Formula	Symmetry	Method	450 nm reflectance [%]	550 nm reflectance [%]	633 nm reflectance [%]	650 nm reflectance [%]
Mg6PtIn2	P-62m	DFT (r2SCAN)	74	75	77	77
Sc2CBi	P63/mmc	DFT (r2SCAN)	48	50	49	49
Cu8K3Se6	C2/m	DFT (r2SCAN)	23	26	24	24
SnTiSe4	C2/m	r²SCAN+rVV10	31	29	37	37
Ce2Ni3BeSi4	P-4m2	DFT (r2SCAN)	43	47	50	51
Nb4KO5F	P4/mmm	DFT (r2SCAN)	23	46	41	41
V2HfH4	I41/a	DFT (r2SCAN)	54	61	57	58
GaCu5Pd6	Cmmm	DFT (r2SCAN)	55	61	65	65
ordered Sr0.25Ca0.75Ag2	R3m	DFT (r2SCAN)	62	80	84	84
Y3Te2S	P-3m1	r²SCAN+rVV10	18	29	47	50
MnYbSi	Pnma	DFT (r2SCAN)	49	46	50	50
Ga2Pd2LaBa	P-3m1	DFT (r2SCAN)	33	57	67	67